DFT results

With PET-MAD-S 1.6 (machine-learned potential), we obtain for AuZn5Ga4 in R-3m a formation energy of 0.03 eV atom⁻¹.